Computed values

## GeSiN$_{2}$O (space group P2$_{1}$, monoclinic)
SevenNet-0 (machine-learned potential) results
volume: 13.2 Å³ per atom